Simulation summary

KHg2O2I (space group P6222, no. 180), at T = 300 K / r2SCAN+rVV10 / cubic forces at classical thermal displacements percent of harmonic 20 / four phonon percent of heat carrying phonons scattering 24 / tunnelling percent of conductivity 25
NaSmTe2 (space group R-3m, no. 166), at T = 300 K / r2SCAN+rVV10 / median speed (heat carriers along the worst direction) 0.84 km/s / median lifetime (heat carriers along the worst direction) 12 ps
NaPr(SeO4)2 (space group P-1, no. 2) / r2SCAN meta-GGA / highest polar longitudinal frequency 955 cm-1
Bi2MnTiO6 (space group R3), at 300 K / r2SCAN+U / frequency below which heat is carried (50%) 40 cm-1 / frequency below which heat is carried (90%) 177 cm-1
InGaS3 (space group Cmc21, no. 36), holes / r2SCAN + spin-orbit coupling / Seebeck coefficient at 900 K (doping 1e+18 per cm³) 797 μV/K / Seebeck coefficient at 900 K (doping 1e+19 per cm³) 599 μV/K / Seebeck coefficient at 900 K (doping 1e+20 per cm³) 401 μV/K / Seebeck coefficient at 900 K (doping 1e+21 per cm³) 210 μV/K
PtP2O6F2 (space group P-3, no. 147), holes / r2SCAN + spin-orbit coupling (remark: The holes are so heavy that they may hop rather than move in bands, which the calculation assumes) / highest power factor over relaxation time (300 K) 9.3 ×10¹⁰ W/(m K² s) / highest power factor over relaxation time (600 K) 9.8 ×10¹⁰ W/(m K² s) / highest power factor over relaxation time (900 K) 9.5 ×10¹⁰ W/(m K² s)
AgBi2NbO6 (space group P21/c, no. 14) / r2SCAN meta-GGA (remark: has imaginary modes) / electronic permittivity 6.26 / refractive index 2.50 / birefringence 0.130 / reflectance below the gap 0.184 / electronic polarisability 22.4 Å³ per formula unit / highest polar longitudinal frequency 744 cm-1
Mg5MnSe6 (space group C2/m, no. 12), at T = 300 K / r2SCAN meta-GGA / frequency below which heat is carried (50%) 45 cm-1 / frequency below which heat is carried (90%) 131 cm-1